crystal & space group & functional & remark & average volume per atom [Å^3/atom] \\
\hline
NiPt3Ge2 & #26 & SOGGA & doubtful: it relaxed to a cell whose proportions differ from the given one's by over 8% & 14.4 \\
Ba6Au2Al & #69 & PBEsol & - & 39.9 \\